DFT results

When Ti diffusion along the (10-12)[1-210] symmetric tilt grain boundary in hcp Ru is calculated with RPBE (remark: the same calculation in r2SCAN missed its lab check), the diffusion activation energy along [1-210], including any defect formation is 3.46 eV and the diffusion activation energy along [10-1-1], including any defect formation is 3.89 eV.
We ran r2SCAN on in-plane Ti diffusion along the coincidence interface between Rh(111) and Si-terminated 3C-SiC(111) (4:3 lattice match, 30° rotation, strains of 0.7% and 0.7% in SiC) (remark: this method missed its lab check; an idealized interface) and found that its diffusion activation energy along [-101], including any defect formation is 3.20 eV, its diffusion activation energy along [1-21], including any defect formation is 3.20 eV, its activation energy in the easiest direction minus the bulk value is -0.53 eV and its activation energy in the easiest direction minus the bulk value, plus the segregation energy is -0.64 eV.
We ran r2SCAN on F diffusion along the Σ13 (431)[-111] symmetric tilt grain boundary in bcc Mo (remark: this method missed its lab check) and found that its diffusion activation energy along [-111], including any defect formation is 0.70 eV, its diffusion activation energy along [2-57], including any defect formation is 1.69 eV, its activation energy in the easiest direction minus the bulk value is 0.13 eV and its activation energy in the easiest direction minus the bulk value, plus the segregation energy is -2.29 eV.
We ran PBEsol on Sn diffusion in bulk Cu (remark: the same calculation in r2SCAN missed its lab check) and found that its Q = E_f + Em (E_f = 0 if no defect must form) is 1.77 eV.